Relaxed structures from a DFT study of SiH2Cl2 adsorbed on Co/Si-terminated CoSi(100) precovered with 3.4 CO per nm²

They can include metastable forms and reference structures, such as a clean host or a free molecule. Learned potentials proposed many of the starting structures, and made any amorphous part.

A slab (C4Cl2Co48H2O4Si49), relaxed in rev-vdW-DF2 with the first 48 atoms held:
109
Lattice="12.4992 0 0 -3.1248 9.3744 0 0 0 25" pbc="T T F"
Co 0 2.219 6
Co 6.25 2.219 6
Co 3.125 5.344 6
Co 9.374 5.344 6
Co 0 8.469 6
Co 6.25 8.469 6
Si 0.983 0 6.055
Si 7.232 0 6.055
Si 4.107 3.125 6.055
Si 10.357 3.125 6.055
Si 0.983 6.25 6.055
Si 7.232 6.25 6.055
Si 4.687 0.58 6.874
Si 10.937 0.58 6.874
Co 2.468 1.562 6.929
Co 8.718 1.562 6.929
Si 1.562 3.704 6.874
Si 7.812 3.704 6.874
Co -0.657 4.687 6.929
Co 5.593 4.687 6.929
Si -1.562 6.829 6.874
Si 4.687 6.829 6.874
Co 2.468 7.812 6.929
Co 8.718 7.812 6.929
Co 4.687 2.468 8.21
Co 10.937 2.468 8.21
Co 1.562 5.593 8.21
Co 7.812 5.593 8.21
Co -1.562 8.718 8.21
Co 4.687 8.718 8.21
Si 0.58 1.562 8.264
Si 6.829 1.562 8.264
Si 3.704 4.687 8.264
Si 9.954 4.687 8.264
Si 0.58 7.812 8.264
Si 6.829 7.812 8.264
Co 5.344 0 9.139
Co 11.594 0 9.139
Si 3.125 0.983 9.084
Si 9.374 0.983 9.084
Co 2.219 3.125 9.139
Co 8.469 3.125 9.139
Si 0 4.107 9.084
Si 6.25 4.107 9.084
Co -0.906 6.25 9.139
Co 5.344 6.25 9.139
Si 3.125 7.232 9.084
Si 9.374 7.232 9.084
Co 0.01 2.219 10.417
Co 6.263 2.219 10.421
Co 3.135 5.339 10.422
Co 9.384 5.344 10.416
Co 0.024 8.468 10.415
Co 6.268 8.474 10.424
Si 7.24 0.004 10.492
Si 4.113 3.127 10.499
Si 10.356 3.139 10.481
Si 0.987 6.252 10.494
Si 7.235 6.259 10.498
Si -2.129 9.369 10.475
Si 4.711 0.564 11.294
Si 10.942 0.561 11.312
Co 2.477 1.563 11.343
Si 1.575 3.687 11.3
Si 7.823 3.696 11.294
Co -0.666 4.705 11.337
Si -1.555 6.82 11.293
Si 4.706 6.811 11.292
Co 2.465 7.808 11.341
Co 8.721 7.815 11.337
Co 8.71 1.567 11.355
Co 5.58 4.688 11.351
Co 4.723 2.427 12.621
Co 10.963 2.475 12.577
Co 1.596 5.543 12.612
Co 7.849 5.571 12.606
Co -1.502 8.692 12.58
Co 4.739 8.676 12.592
Si 0.58 1.501 12.727
Si 6.853 1.486 12.87
Si 3.702 4.581 12.9
Si 9.96 4.641 12.872
Si 0.604 7.74 12.875
Si 6.868 7.761 12.911
Si 3.216 0.851 13.444
Si 0.031 4.019 13.434
Si 6.32 4.001 13.432
Si 3.202 7.11 13.416
Si 9.439 7.175 13.447
Si 9.468 0.888 13.454
Co 8.495 9.313 13.533
Co 2.174 2.94 13.629
Co 8.484 2.995 13.566
Co -0.898 6.139 13.566
Co 5.353 6.109 13.568
Co 2.267 9.224 13.558
H 2.68 3.509 14.949
C 8.605 3.143 15.311
C -0.757 6.308 15.309
C 5.487 6.282 15.309
C 2.527 9.345 15.291
Cl 12.271 0.682 15.641
Si 1.446 2.232 15.601
O 5.892 0.052 16.417
H 0.747 3.17 16.525
O 8.694 3.262 16.456
O -0.646 6.439 16.45
O 5.576 6.41 16.453
Cl 2.8 1.192 16.8

A slab (C4Cl2Co48H2O4Si49), relaxed in rev-vdW-DF2 with the first 48 atoms held:
109
Lattice="12.4992 0 0 -3.1248 9.3744 0 0 0 25" pbc="T T F"
Co 0 2.219 6
Co 6.25 2.219 6
Co 3.125 5.344 6
Co 9.374 5.344 6
Co 0 8.469 6
Co 6.25 8.469 6
Si 0.983 0 6.055
Si 7.232 0 6.055
Si 4.107 3.125 6.055
Si 10.357 3.125 6.055
Si 0.983 6.25 6.055
Si 7.232 6.25 6.055
Si 4.687 0.58 6.874
Si 10.937 0.58 6.874
Co 2.468 1.562 6.929
Co 8.718 1.562 6.929
Si 1.562 3.704 6.874
Si 7.812 3.704 6.874
Co -0.657 4.687 6.929
Co 5.593 4.687 6.929
Si -1.562 6.829 6.874
Si 4.687 6.829 6.874
Co 2.468 7.812 6.929
Co 8.718 7.812 6.929
Co 4.687 2.468 8.21
Co 10.937 2.468 8.21
Co 1.562 5.593 8.21
Co 7.812 5.593 8.21
Co -1.562 8.718 8.21
Co 4.687 8.718 8.21
Si 0.58 1.562 8.264
Si 6.829 1.562 8.264
Si 3.704 4.687 8.264
Si 9.954 4.687 8.264
Si 0.58 7.812 8.264
Si 6.829 7.812 8.264
Co 5.344 0 9.139
Co 11.594 0 9.139
Si 3.125 0.983 9.084
Si 9.374 0.983 9.084
Co 2.219 3.125 9.139
Co 8.469 3.125 9.139
Si 0 4.107 9.084
Si 6.25 4.107 9.084
Co -0.906 6.25 9.139
Co 5.344 6.25 9.139
Si 3.125 7.232 9.084
Si 9.374 7.232 9.084
Co 0.02 2.216 10.429
Co 6.26 2.221 10.423
Co 3.138 5.342 10.423
Co 9.386 5.346 10.423
Co 0.011 8.471 10.423
Co 6.263 8.465 10.422
Si 0.989 0.004 10.497
Si 7.235 0.005 10.49
Si 4.115 3.124 10.489
Si 10.359 3.127 10.485
Si 0.988 6.263 10.479
Si 7.238 6.253 10.495
Si 4.692 0.573 11.305
Si 10.954 0.552 11.291
Co 2.471 1.565 11.347
Co 8.707 1.562 11.342
Si 1.581 3.694 11.294
Si 7.829 3.688 11.296
Co -0.677 4.704 11.33
Co 5.594 4.69 11.345
Si -1.546 6.819 11.293
Si 4.702 6.815 11.292
Co 2.463 7.826 11.338
Co 8.72 7.807 11.357
Co 4.722 2.447 12.617
Co 10.953 2.413 12.586
Co 1.593 5.59 12.582
Co 7.858 5.554 12.612
Co -1.519 8.674 12.614
Co 4.727 8.682 12.602
Si 3.711 4.617 12.828
Si 0.597 1.475 12.869
Si 6.842 1.486 12.865
Si 9.972 4.612 12.892
Si 6.841 7.727 12.874
Si 0.598 7.767 12.86
Si 0.025 3.95 13.343
Si 9.44 0.861 13.426
Si 6.317 4 13.433
Si 3.192 7.128 13.427
Si 9.461 7.104 13.447
Si 3.174 0.934 13.473
Co 2.155 3.058 13.52
Co 8.478 2.976 13.572
Co -0.828 6.097 13.61
Co 5.351 6.108 13.569
Co 2.237 9.242 13.569
Co 8.49 9.216 13.576
H -1.175 6.696 14.955
C 5.476 0.05 15.312
C 11.727 0.038 15.318
C 8.542 3.073 15.325
C 5.451 6.248 15.318
Si 0.249 5.599 15.515
Cl 1.88 3.929 15.671
H 1.142 6.644 16.09
O 5.561 0.196 16.454
O 11.809 0.18 16.46
O 8.564 3.135 16.477
O 5.524 6.359 16.464
Cl -0.932 4.874 17.059

A slab (C4Cl2Co48H2O4Si49), relaxed in rev-vdW-DF2 with the first 48 atoms held:
109
Lattice="12.4992 0 0 -3.1248 9.3744 0 0 0 25" pbc="T T F"
Co 0 2.219 6
Co 6.25 2.219 6
Co 3.125 5.344 6
Co 9.374 5.344 6
Co 0 8.469 6
Co 6.25 8.469 6
Si 0.983 0 6.055
Si 7.232 0 6.055
Si 4.107 3.125 6.055
Si 10.357 3.125 6.055
Si 0.983 6.25 6.055
Si 7.232 6.25 6.055
Si 4.687 0.58 6.874
Si 10.937 0.58 6.874
Co 2.468 1.562 6.929
Co 8.718 1.562 6.929
Si 1.562 3.704 6.874
Si 7.812 3.704 6.874
Co -0.657 4.687 6.929
Co 5.593 4.687 6.929
Si -1.562 6.829 6.874
Si 4.687 6.829 6.874
Co 2.468 7.812 6.929
Co 8.718 7.812 6.929
Co 4.687 2.468 8.21
Co 10.937 2.468 8.21
Co 1.562 5.593 8.21
Co 7.812 5.593 8.21
Co -1.562 8.718 8.21
Co 4.687 8.718 8.21
Si 0.58 1.562 8.264
Si 6.829 1.562 8.264
Si 3.704 4.687 8.264
Si 9.954 4.687 8.264
Si 0.58 7.812 8.264
Si 6.829 7.812 8.264
Co 5.344 0 9.139
Co 11.594 0 9.139
Si 3.125 0.983 9.084
Si 9.374 0.983 9.084
Co 2.219 3.125 9.139
Co 8.469 3.125 9.139
Si 0 4.107 9.084
Si 6.25 4.107 9.084
Co -0.906 6.25 9.139
Co 5.344 6.25 9.139
Si 3.125 7.232 9.084
Si 9.374 7.232 9.084
Co 0.02 2.217 10.429
Co 6.261 2.222 10.423
Co 3.138 5.343 10.423
Co 9.387 5.347 10.423
Co 0.011 8.471 10.423
Co 6.264 8.465 10.422
Si 0.99 0.004 10.497
Si 7.235 0.005 10.489
Si 4.115 3.125 10.489
Si 10.359 3.128 10.485
Si 0.988 6.264 10.48
Si 7.239 6.253 10.495
Si 4.692 0.573 11.305
Si 10.955 0.553 11.291
Co 2.473 1.566 11.348
Co 8.708 1.563 11.342
Si 1.582 3.695 11.294
Si 7.829 3.689 11.296
Co -0.677 4.705 11.331
Co 5.593 4.692 11.345
Si -1.546 6.819 11.294
Si 4.702 6.816 11.292
Co 2.462 7.826 11.339
Co 8.72 7.808 11.357
Co 4.722 2.448 12.617
Co 10.952 2.415 12.587
Co 1.594 5.591 12.582
Co 7.859 5.555 12.611
Co -1.518 8.674 12.615
Co 4.728 8.684 12.6
Si 3.712 4.619 12.831
Si 0.599 1.477 12.866
Si 6.842 1.488 12.861
Si 9.972 4.612 12.894
Si 6.843 7.731 12.871
Si 0.6 7.767 12.863
Si 0.026 3.95 13.343
Si 9.441 0.862 13.428
Si 6.315 4.004 13.433
Si 3.194 7.129 13.427
Si 9.461 7.106 13.448
Si 3.177 0.934 13.473
Co 2.157 3.058 13.52
Co 8.475 2.976 13.572
Co -0.828 6.095 13.612
Co 5.354 6.115 13.568
Co 2.241 9.244 13.568
Co 8.493 9.22 13.575
H -1.18 6.69 14.958
C 5.503 0.057 15.309
C 11.749 0.062 15.314
C 8.511 3.068 15.327
C 5.477 6.29 15.312
Si 0.245 5.596 15.52
Cl 1.88 3.927 15.673
H 1.134 6.641 16.099
O 5.61 0.206 16.449
O 11.849 0.222 16.452
O 8.508 3.127 16.479
O 5.572 6.434 16.453
Cl -0.936 4.859 17.06

A slab (C4Cl2Co48H2O4Si49), relaxed in rev-vdW-DF2 with the first 48 atoms held:
109
Lattice="12.4992 0 0 -3.1248 9.3744 0 0 0 25" pbc="T T F"
Co 0 2.219 6
Co 6.25 2.219 6
Co 3.125 5.344 6
Co 9.374 5.344 6
Co 0 8.469 6
Co 6.25 8.469 6
Si 0.983 0 6.055
Si 7.232 0 6.055
Si 4.107 3.125 6.055
Si 10.357 3.125 6.055
Si 0.983 6.25 6.055
Si 7.232 6.25 6.055
Si 4.687 0.58 6.874
Si 10.937 0.58 6.874
Co 2.468 1.562 6.929
Co 8.718 1.562 6.929
Si 1.562 3.704 6.874
Si 7.812 3.704 6.874
Co -0.657 4.687 6.929
Co 5.593 4.687 6.929
Si -1.562 6.829 6.874
Si 4.687 6.829 6.874
Co 2.468 7.812 6.929
Co 8.718 7.812 6.929
Co 4.687 2.468 8.21
Co 10.937 2.468 8.21
Co 1.562 5.593 8.21
Co 7.812 5.593 8.21
Co -1.562 8.718 8.21
Co 4.687 8.718 8.21
Si 0.58 1.562 8.264
Si 6.829 1.562 8.264
Si 3.704 4.687 8.264
Si 9.954 4.687 8.264
Si 0.58 7.812 8.264
Si 6.829 7.812 8.264
Co 5.344 0 9.139
Co 11.594 0 9.139
Si 3.125 0.983 9.084
Si 9.374 0.983 9.084
Co 2.219 3.125 9.139
Co 8.469 3.125 9.139
Si 0 4.107 9.084
Si 6.25 4.107 9.084
Co -0.906 6.25 9.139
Co 5.344 6.25 9.139
Si 3.125 7.232 9.084
Si 9.374 7.232 9.084
Co 0.014 2.228 10.431
Co 6.262 2.231 10.432
Co 3.14 5.347 10.421
Co 9.385 5.35 10.423
Co 0.01 8.459 10.414
Co 6.263 8.459 10.412
Si 7.232 0.002 10.482
Si 4.113 3.131 10.498
Si 10.36 3.134 10.494
Si 0.986 6.253 10.498
Si 7.238 6.254 10.503
Si -2.142 9.373 10.488
Si 4.694 0.57 11.302
Si 10.944 0.57 11.298
Co 2.481 1.526 11.295
Co 8.725 1.534 11.285
Si 1.583 3.685 11.297
Si 7.826 3.692 11.303
Si -1.55 6.816 11.301
Si 4.706 6.819 11.293
Co 2.464 7.821 11.338
Co -0.656 4.689 11.356
Co 5.595 4.693 11.366
Co 8.716 7.819 11.352
Co 4.717 2.45 12.615
Co 10.964 2.453 12.605
Co 1.623 5.588 12.608
Co 7.872 5.595 12.622
Co -1.516 8.7 12.601
Co 4.737 8.703 12.591
Si 0.605 1.504 12.862
Si 6.849 1.514 12.862
Si 3.737 4.627 12.885
Si 9.985 4.638 12.892
Si 0.598 7.769 12.868
Si 6.851 7.762 12.872
Si 3.185 0.918 13.437
Si 9.415 0.927 13.412
Co 2.204 3.04 13.412
Co 8.451 3.049 13.413
Si 0.107 3.996 13.446
Si 3.208 7.149 13.426
Si 6.354 4.018 13.474
Si 9.468 7.162 13.476
Co -0.864 6.129 13.553
Co 5.361 6.143 13.563
Co 2.249 9.245 13.56
Co 8.481 9.262 13.553
C 5.502 0.029 15.302
C 11.507 0.231 15.266
C -0.563 6.053 15.277
C 5.432 6.248 15.313
O 5.604 0.15 16.446
O 11.378 0.529 16.377
O -0.28 5.969 16.396
O 5.478 6.342 16.463
Cl -1.073 9.148 16.954
Cl 9.042 6.715 17.073
Si -2.231 7.959 18.18
H -1.327 7.108 18.985
H 9.402 8.843 18.991

A slab (C4Co48O4Si48), relaxed in rev-vdW-DF2 with the first 48 atoms held:
104
Lattice="12.4992 0 0 -3.1248 9.3744 0 0 0 25" pbc="T T F"
Co 0 2.219 6
Co 6.25 2.219 6
Co 3.125 5.344 6
Co 9.374 5.344 6
Co 0 8.469 6
Co 6.25 8.469 6
Si 0.983 0 6.055
Si 7.232 0 6.055
Si 4.107 3.125 6.055
Si 10.357 3.125 6.055
Si 0.983 6.25 6.055
Si 7.232 6.25 6.055
Si 4.687 0.58 6.874
Si 10.937 0.58 6.874
Co 2.468 1.562 6.929
Co 8.718 1.562 6.929
Si 1.562 3.704 6.874
Si 7.812 3.704 6.874
Co -0.657 4.687 6.929
Co 5.593 4.687 6.929
Si -1.562 6.829 6.874
Si 4.687 6.829 6.874
Co 2.468 7.812 6.929
Co 8.718 7.812 6.929
Co 4.687 2.468 8.21
Co 10.937 2.468 8.21
Co 1.562 5.593 8.21
Co 7.812 5.593 8.21
Co -1.562 8.718 8.21
Co 4.687 8.718 8.21
Si 0.58 1.562 8.264
Si 6.829 1.562 8.264
Si 3.704 4.687 8.264
Si 9.954 4.687 8.264
Si 0.58 7.812 8.264
Si 6.829 7.812 8.264
Co 5.344 0 9.139
Co 11.594 0 9.139
Si 3.125 0.983 9.084
Si 9.374 0.983 9.084
Co 2.219 3.125 9.139
Co 8.469 3.125 9.139
Si 0 4.107 9.084
Si 6.25 4.107 9.084
Co -0.906 6.25 9.139
Co 5.344 6.25 9.139
Si 3.125 7.232 9.084
Si 9.374 7.232 9.084
Co 0.014 2.225 10.43
Co 6.26 2.226 10.425
Co 3.135 5.346 10.423
Co 9.388 5.334 10.414
Co 0.01 8.461 10.418
Co 6.267 8.478 10.426
Si 7.236 0.013 10.491
Si 4.111 3.126 10.497
Si 10.361 3.131 10.498
Si 0.983 6.253 10.499
Si 7.236 6.252 10.483
Si -2.14 9.368 10.488
Si 4.699 0.568 11.302
Si 10.948 0.563 11.305
Co 2.484 1.528 11.301
Si 1.576 3.687 11.301
Si 7.829 3.695 11.295
Co 5.586 4.696 11.347
Si -1.554 6.816 11.302
Si 4.703 6.822 11.291
Co 2.459 7.818 11.339
Co 8.733 7.783 11.294
Co 8.711 1.567 11.359
Co -0.654 4.691 11.355
Co 4.732 2.45 12.622
Co 10.975 2.467 12.607
Co 1.616 5.591 12.617
Co 7.86 5.58 12.592
Co -1.52 8.706 12.611
Co 4.726 8.695 12.59
Si 0.603 1.523 12.856
Si 6.852 1.487 12.874
Si 3.734 4.631 12.877
Si 9.97 4.634 12.873
Si 0.591 7.757 12.873
Si 6.856 7.768 12.857
Si 3.188 0.918 13.432
Co 2.212 3.045 13.412
Si 6.328 4.02 13.429
Si 3.212 7.14 13.425
Si 9.43 7.179 13.434
Co 8.453 9.302 13.422
Si 9.473 0.893 13.471
Si 0.105 4.017 13.466
Co 8.472 3.011 13.563
Co -0.896 6.124 13.558
Co 5.376 6.132 13.558
Co 2.243 9.23 13.567
C 8.56 3.137 15.313
C -0.838 6.222 15.31
C 5.486 6.285 15.302
C 2.306 9.352 15.316
O 5.564 6.408 16.447
O 5.48 0.071 16.466
O 8.614 3.243 16.461
O -0.802 6.298 16.462
